Calculated properties

With HSE06, we obtain for Rb_{Ba} in BaAg2Sn2 intermetallic in I4/mmm, No. 139 (1-in-5 replacement) a substitution energy E_sub of 2.04 eV. With MS2, we obtain for As_{P} in CaAuP (calcium gold phosphide) in P6_3/mmc, No. 194 (1-in-8 replacement) a substitution energy E_sub of -0.10 eV. With HSE06, we obtain for Be_{Fe} in Fe3Ge (iron germanide) in Pm-3m, No. 221 (1-in-24 replacement) (remark: doubtful) a substitution energy E_sub of 0.33 eV. Calculations on Hf_{Ti} in TiNi7 intermetallic in Fm-3m, No. 225 (1-in-4 replacement) with PBEsol yield a substitution energy E_sub of 0.22 eV.